PBEsol gives the (100) face of europium dicarbide (I4/mmm) (3.8-Å-thick slab) a mean distance to the nearest neighbour of 1.709 Å, a distance between the film's outermost nuclei of 2.164 Å and a shortest distance between two atoms of 1.271 Å.
HSE06 predicts that the (001) face of cotunnite-type manganese(II) fluoride (Pnma) (3.4-Å-thick slab) (remark: not the ground state) has a mean distance to the nearest neighbour of 2.061 Å, a distance between the film's outermost nuclei of 1.873 Å and a shortest distance between two atoms of 2.061 Å.
HSE06+D3 gives a nanosheet of Hf2ZrS2Se4 (C2/m) (number of layers: 1) a mean distance to the nearest neighbour of 2.607 Å, a height between the outermost atoms of 3.184 Å, a lattice constant a of 3.715 Å and a lattice constant b of 19.29 Å.
r2SCAN predicts that the (100) surface of Mg5LaY2 (I4/mmm) (5.3 Å film) has a mean distance to the nearest neighbour of 3.184 Å, a distance between the film's outermost nuclei of 3.541 Å and a shortest distance between two atoms of 3.168 Å.
r2SCAN predicts that the (101) face of Sc-Hf-Ru compound Sc2HfRu3 (P4/mmm) (6.0-Å-thick slab) has a mean distance to the nearest neighbour of 2.609 Å, a distance between the film's outermost nuclei of 4.827 Å and a shortest distance between two atoms of 2.516 Å.
r2SCAN gives the (100) face of cerium ruthenium phosphide CeRu2P2 (I4/mmm) (6.0-Å-thick slab) a mean distance to the nearest neighbour of 2.424 Å, a distance between the film's outermost nuclei of 4.475 Å and a shortest distance between two atoms of 2.233 Å.
r2SCAN predicts that the (10-10) face of calcium palladium antimonide Ca2Pd3Sb (P63/mmc) (4.8-Å-thick slab) has a mean distance to the nearest neighbour of 2.819 Å, a distance between the film's outermost nuclei of 3.599 Å and a shortest distance between two atoms of 2.639 Å.
r2SCAN gives the (11-20) face of Zn-Al compound Zn3Al (R-3m) (8.4-Å-thick slab) a mean distance to the nearest neighbour of 2.617 Å, a distance between the film's outermost nuclei of 6.967 Å and a shortest distance between two atoms of 2.585 Å.
HSE06 predicts that the (10-10) face of lead cadmium selenide Pb2CdSe3 (P-3m1) (14.6-Å-thick slab) has a mean distance to the nearest neighbour of 2.826 Å, a distance between the film's outermost nuclei of 13.40 Å and a shortest distance between two atoms of 2.664 Å.
HSE06 predicts that the (100) face of aluminum hafnium niobium oxide AlHfNbO6 (P42nm) (7.0-Å-thick slab) has a mean distance to the nearest neighbour of 1.876 Å, a distance between the film's outermost nuclei of 6.798 Å and a shortest distance between two atoms of 1.784 Å.
r2SCAN predicts that the (10-10) face of Ba-Rh-Pt-Ga compound BaRhPt2Ga4 (R-3m) (4.9-Å-thick slab) has a mean distance to the nearest neighbour of 2.567 Å, a distance between the film's outermost nuclei of 5.181 Å and a shortest distance between two atoms of 2.404 Å.
PBEsol predicts that the (100) surface of MgMnSi (P4/nmm) (5.7 Å film) has a mean distance to the nearest neighbour of 2.473 Å, a distance between the film's outermost nuclei of 3.905 Å and a shortest distance between two atoms of 2.338 Å.
PBEsol predicts that the (10-10) face of U-Co-Al compound UCoAl (P-62m) (16.7-Å-thick slab) has a mean distance to the nearest neighbour of 2.530 Å, a distance between the film's outermost nuclei of 15.47 Å and a shortest distance between two atoms of 2.406 Å.
r2SCAN gives the (10-11) face of Pt-Sn compound Pt2Sn3 (R-3c) (11.1-Å-thick slab) a mean distance to the nearest neighbour of 2.622 Å, a distance between the film's outermost nuclei of 9.688 Å and a shortest distance between two atoms of 2.599 Å.
PBEsol predicts that the (100) face of europium nickel germanide EuNiGe3 (I4mm) (4.3-Å-thick slab) has a mean distance to the nearest neighbour of 2.508 Å, a distance between the film's outermost nuclei of 2.752 Å and a shortest distance between two atoms of 2.339 Å.
r2SCAN predicts that the (100) face of Mn-Hg compound Mn2Hg5 (P4/mbm) (14.6-Å-thick slab) has a mean distance to the nearest neighbour of 2.900 Å, a distance between the film's outermost nuclei of 14.65 Å and a shortest distance between two atoms of 2.857 Å.
HSE06 predicts that the (010) face of barium strontium chromium oxide BaSrCrO4 (P21/m) (11.5-Å-thick slab) has a mean distance to the nearest neighbour of 1.973 Å, a distance between the film's outermost nuclei of 10.92 Å and a shortest distance between two atoms of 1.730 Å.
PBEsol gives a (11-20) film of ScPdSi (about 11 Å thick (on the ordered crystal's own axes), with Ni for the outermost Pd) a mean distance to the nearest neighbour of 2.477 Å, a height between the outermost atoms of 8.424 Å and a distance from a replaced site to the nearest atom of the rest of the film of 2.266 Å.
HSE06 predicts that the (100) face of BaBiS2F (P4/nmm) (6.3-Å-thick slab) has a mean distance to the nearest neighbour of 2.574 Å, a distance between the film's outermost nuclei of 4.588 Å and a shortest distance between two atoms of 2.435 Å.
PBEsol gives the (11-20) face of Eu2O2S (P-3m1) (7.7-Å-thick slab) a mean distance to the nearest neighbour of 2.336 Å, a distance between the film's outermost nuclei of 5.922 Å and a shortest distance between two atoms of 2.190 Å.
r2SCAN gives the (010) face of barium iridium oxide Ba3IrO6 (C2/m) (12.0-Å-thick slab) (remark: not the ground state) a mean distance to the nearest neighbour of 2.140 Å, a distance between the film's outermost nuclei of 11.27 Å and a shortest distance between two atoms of 1.853 Å.
r2SCAN gives the (110) surface of Ta4Mo5 (I4/mmm) (20.3 Å film) a mean distance to the nearest neighbour of 2.724 Å, a distance between the film's outermost nuclei of 18.04 Å and a shortest distance between two atoms of 2.676 Å.
r2SCAN gives the (110) face of half-Heusler ZrNiBi (6.6-Å-thick slab) a mean distance to the nearest neighbour of 2.647 Å, a distance between the film's outermost nuclei of 4.825 Å and a shortest distance between two atoms of 2.572 Å.
r2SCAN gives the (010) face of Ti-W-Al compound Ti6WAl5 (Cmmm) (12.3-Å-thick slab) a mean distance to the nearest neighbour of 2.744 Å, a distance between the film's outermost nuclei of 10.36 Å and a shortest distance between two atoms of 2.684 Å.